We ran r2SCAN+rVV10 with HSE06 band edges on Fd-3m Si(110) on R-3m Sr3V2O8(01-12) and found that its valence-band edge of the film above that of the substrate is 3.90 eV and its conduction-band edge of the film above that of the substrate is -0.217 eV.
We ran r2SCAN+rVV10 with HSE06 band edges on Cmc2$_1$ Sr$_2$Nb$_2$O$_7$(010) with a Fm-3m CaS(100) overlayer and found that its valence-band edge of the film above that of the substrate is 2.26 eV and its conduction-band edge of the film above that of the substrate is 1.60 eV.
We ran r2SCAN+rVV10 with HSE06 band edges on Fm-3m KCl(100) with a Fm-3m RbCl(100) overlayer and found that its valence-band edge of the film above that of the substrate is 0.0813 eV and its conduction-band edge of the film above that of the substrate is -0.221 eV.
When Fm-3m CaO(100) with a P4$_2$/mnm SnO$_2$(100) overlayer is calculated with r2SCAN+rVV10 with HSE06 band edges, the valence-band edge of the film above that of the substrate is -2.55 eV and the conduction-band edge of the film above that of the substrate is -5.01 eV.